{"formula": "beta-Si3N4", "sg": "P63/m", "case": "Ge on Si's site next to interstitial O, charge 0", "xc": "r²SCAN", "atoms-in-molecules (AIM) charge of one nitrogen atom 1.1 Å from the defect's center [e]": -1.40, "atoms-in-molecules (AIM) charge of one nitrogen atom 2.0 Å from the defect's center [e]": -2.10, "atoms-in-molecules (AIM) charge of one silicon atom 2.3 Å from the defect's center [e]": 3.13, "atoms-in-molecules (AIM) charge of one nitrogen atom 2.4 Å from the defect's center [e]": -2.09, "atoms-in-molecules (AIM) charge of one silicon atom 2.5 Å from the defect's center [e]": 3.11, "atoms-in-molecules (AIM) charge of one silicon atom 2.7 Å from the defect's center [e]": 3.12}